{"compound": "Ti3IrRhIn3", "space_group": "P-6", "method": "DFT (r2SCAN)", "average volume per atom [Å³/atom]": 17.6}
{"compound": "K4CdN2", "space_group": "R-3m", "method": "PET-OMAD-S (machine-learned potential)", "average volume per atom [Å³/atom]": 24.6}
{"compound": "Ta2TiNi6Al3", "space_group": "Immm", "method": "MACE-MPA-0 (machine-learned potential)", "average volume per atom [Å³/atom]": 13.1}
{"compound": "LT-TiPtGe", "system": "-1% strain applied along the [001] axis", "method": "PET-OMat-S (machine-learned potential)", "average volume per atom [Å³/atom]": 17.9}
{"compound": "Rb2Li4PSb", "space_group": "Pmm2", "method": "DFT (PBEsol)", "average volume per atom [Å³/atom]": 25.8}
{"compound": "Cu2ZrAs2", "space_group": "P-3m1", "method": "PET-OMAD-S (machine-learned potential)", "average volume per atom [Å³/atom]": 16.7}
{"compound": "CrN2", "space_group": "P-6m2", "method": "WC", "average volume per atom [Å³/atom]": 7.7}
{"compound": "NiAlGe", "space_group": "F-43m", "method": "HSEsol", "average volume per atom [Å³/atom]": 14.2}
{"compound": "ordered In0.5Ga0.5As", "space_group": "Cm", "method": "MACE-MPA-0 (machine-learned potential)", "average volume per atom [Å³/atom]": 26.8}
{"compound": "ZrTi3C2S2", "space_group": "P3m1", "method": "optB88-vdW", "average volume per atom [Å³/atom]": 13.3}
{"compound": "CdI2-type HfS2", "system": "under 4.5 GPa pressure", "method": "DFT (LDA)", "average volume per atom [Å³/atom]": 19.0}
{"compound": "NbV2Ga3", "space_group": "C2/m", "method": "DFT (PBEsol)", "average volume per atom [Å³/atom]": 14.4}
{"compound": "YHf2N3", "space_group": "P-3m1", "system": "-2% uniaxial strain along [0001]", "method": "SevenNet-0 (machine-learned potential)", "average volume per atom [Å³/atom]": 12.4}
{"compound": "MnC2N2SeS", "space_group": "Cm", "method": "DFT (LDA)", "remark": "not the ground state", "average volume per atom [Å³/atom]": 17.2}
{"compound": "ordered Si0.4375Ge0.5625", "space_group": "P3m1", "system": "+0.8% strain applied along the [0001] axis", "method": "DFT (r2SCAN)", "average volume per atom [Å³/atom]": 21.6}
{"compound": "NiCr", "space_group": "Pmma", "method": "DFT (r2SCAN)", "average volume per atom [Å³/atom]": 10.8}